First-principles data

| Compound | Symmetry | Case | Theory | Remark | Result |
|---|---|---|---|---|---|
| Cu2Ni2Ru(11-20) slab | R-3m, rhombohedral | 7.7 Å film | WC | doubtful: it includes the strain energy of another functional's geometry | surface energy 2.7 J/m² |
| Pd2PtRu3Si3 | Pm, monoclinic | neutral Ru-on-Si antisite (site 3 of 3), 36-atom cell | OFR2 | - | density of states within about 0.4 eV of the Fermi level 0.708 states/eV per atom |